## interstitial O near the interface of amorphous Al2O3 on bixbyite In2O3(001), 7.5 Å into the bixbyite In2O3 from interface 1, bonded to 1 In + 2 O at charge +2, bonded to 4 In at charge -2
DFT-HSE06 results
remark: one site in one model
net spin magnetic moment in charge state +2: 0.00 Bohr magnetons
length of the shortest bond formed by the O atom, with O, in the +2 charge state: 1.400 Å
intrinsic atomic orbital (IAO) partial charge of O in charge state +2: -0.01 e

## interstitial Ga near the interface of amorphous SiO₂ on amorphous InGaZnO₄ (model 2), 2.3 Å into the amorphous SiO2 from interface 2, bonded to 5 O at charge +3, bonded to 1 O at charge +1
DFT-HSE06 results
remark: one site in one model
net spin magnetic moment in charge state +1: 0.00 Bohr magnetons
shortest interatomic distance from the Ga atom to a bonded neighbour, O, charge state +1: 2.049 Å
intrinsic atomic orbital (IAO) partial charge of Ga in charge state +1: 0.52 e

## single bromine atom on a pristine suspended single-layer 1H-WS₂ membrane, at the transition state for passing through
rev-vdW-DF2 on r²SCAN+rVV10 geometries results
remark: bonds of the sheet break open; new bonds form within the sheet
magnetic moment from the integrated net spin density: 1 Bohr magnetons

## N on Si's site near the interface of pseudomorphic Si0.75Ge0.25 on Si(001), 0.3 Å into the Si from interface 1, at a site bonded to 4 Si
DFT-HSE06 results
remark: one site in one model
net spin magnetic moment in charge state +1: 0.00 Bohr magnetons
shortest interatomic distance from the N atom to a bonded neighbour, Si, charge state +1: 2.006 Å
intrinsic atomic orbital (IAO) partial charge of N in charge state +1: -0.79 e

## Si_2Ge≡Ge• dangling bond with added F, near the SiO₂/relaxed Si₀.₇₅Ge₀.₂₅(001) interface, 0.9 Å into the Si0.75Ge0.25 from interface 1
DFT-HSE06 results
remark: one site in one model; the passivant doesn't stay bonded at the defect; the defect moves or rebonds away from this site
net spin magnetic moment in charge state -2: 0.00 Bohr magnetons
shortest interatomic distance from the F atom to a bonded neighbour, Si, charge state -2: 1.651 Å
intrinsic atomic orbital (IAO) partial charge of F in charge state -2: -0.57 e

## N vacancy near the SiO₂/polar-GaN interfaces, 0.7 Å into the GaN from interface 2, the N face, (000-1), of GaN against SiO2, at a site bonded to 3 Ga + 1 Si
DFT-HSE06 results
remark: one site in one model; the defect moves or rebonds away from this site
net spin magnetic moment in charge state +3: 0.00 Bohr magnetons
minimum Si-Ga distance across the vacancy (q = +3): 3.03 Å

## a Ge vacancy near the interface of HfO2/SiO2 on Si0.75Ge0.25(001) strained to Si, 4.5 Å into the Si0.75Ge0.25 from interface 4, the lower (001) face of Si0.75Ge0.25 against SiO2, at a site bonded to 1 Ge + 3 Si
DFT-HSE06 results
remark: one site in one model
net spin magnetic moment in charge state +1: 1 Bohr magnetons
minimum Si-Ge distance across the vacancy (q = +1): 2.87 Å
peak single-atom spin from Hirshfeld population analysis, on Si, in the +1 charge state: 0.47 Bohr magnetons

## oxygen interstitial close to the amorphous HfO₂/amorphous SiO₂ interface, 2.1 Å into the amorphous HfO2 from interface 2, bonded to 1 Hf + 1 Si at charge 0, bonded to 2 Hf + 1 Si at charge -2
DFT-HSE06 results
remark: one site in one model; the defect moves or rebonds away from this site
net spin magnetic moment in charge state 0: 0.00 Bohr magnetons
shortest interatomic distance from the O atom to a bonded neighbour, Si, charge state 0: 1.624 Å
intrinsic atomic orbital (IAO) partial charge of O in charge state 0: -0.82 e

## V_O defect in the interface region of a-La₂O₃ on a-HfO₂, 3.2 Å into the amorphous HfO2 from interface 2, at a site bonded to 3 Hf
DFT-HSE06 results
remark: one site in one model
net spin magnetic moment in charge state -2: 0.00 Bohr magnetons
minimum hafnium–hafnium separation across the vacancy in the -2 charge state: 3.17 Å

## In dangling bond (backed by two P and one O) with Si in place of the In near the interface of Al2O3 on In-terminated InP(001), 0.3 Å into the InP from interface 2, the lower cation-terminated (001) face of InP against Al2O3
DFT-HSE06 results
remark: one site in one model; the defect moves or rebonds away from this site
net spin magnetic moment in charge state +1: 1 Bohr magnetons
shortest interatomic distance from the Si atom to a bonded neighbour, O, charge state +1: 1.643 Å
intrinsic atomic orbital (IAO) partial charge of Si in charge state +1: 0.98 e
peak single-atom spin from Hirshfeld population analysis, on Si, in the +1 charge state: 0.44 Bohr magnetons

## silicon vacancy near the interface of HfO₂/SiO₂ on the (001) surface of Si, 7.2 Å into the Si from interface 1, the upper (001) face of Si against SiO2, at a site bonded to 4 Si
DFT-HSE06 results
remark: one site in one model; the defect moves or rebonds away from this site
net spin magnetic moment in charge state -1: 1 Bohr magnetons
minimum silicon–silicon separation across the vacancy in the -1 charge state: 2.42 Å
peak single-atom spin from Hirshfeld population analysis, on Si, in the -1 charge state: 0.44 Bohr magnetons

## interstitial N near the interface of SiO2 on Si3N4, 5.9 Å into the amorphous Si3N4 from interface 1, bonded to 3 Si at charge +1, bonded to 3 Si at charge -1
DFT-HSE06 results
remark: one site in one model
net spin magnetic moment in charge state -1: 0.00 Bohr magnetons
shortest interatomic distance from the N atom to a bonded neighbour, Si, charge state -1: 1.660 Å
intrinsic atomic orbital (IAO) partial charge of N in charge state -1: -1.13 e